Computed values

Ti2WCuAl8 [Amm2], Ga atom occupying an Al lattice site (Ga_{Al}) (next to 8 Al, 1 Cu, 2 Ti and 1 W), 1 in every 24 substituted / SOGGA11 (remark: doubtful: it includes the strain energy of another functional's geometry) / energy of substitution 0.1 eV
RhPt2CuAl8 [P422], Pd atom occupying a Pt lattice site (Pd_{Pt}) (next to 8 Al and 2 Cu), 1 in every 4 substituted / SevenNet-0 (machine-learned potential) / energy of substitution 0.7 eV
hexagonal-diamond germanium [P63/mmc], N on a lattice site (N_{Ge}), 1 in every 48 substituted / r2SCAN+rVV10 (remark: doubtful) / energy of substitution 2.1 eV
monoclinic gadolinium oxide [C2/m], Sc atom occupying a Gd lattice site (Sc_{Gd}) (site 1 of 3), 1 in every 12 substituted / HSE06 / energy of substitution 0.1 eV
NbIr3 [Pm-3m], Ta substituting for Ir, 1 in 24 / r2SCAN / energy of substitution 0.7 eV
A15 Ti3Pd, Ag atom occupying a Pd lattice site (Ag_{Pd}), 1 in every 8 substituted / HSE06 / energy of substitution 1.7 eV
MgRhSb [F-43m], Ca atom occupying a Mg lattice site (Ca_{Mg}), 1 in every 8 substituted / r2SCAN+D3(BJ) / energy of substitution -0.2 eV
TiAl5 [C2/m], Ga atom occupying an Al lattice site (Ga_{Al}) (site 1 of 3), 1 in every 30 substituted / PET-MAD-S 1.6 (machine-learned potential) / energy of substitution 0.1 eV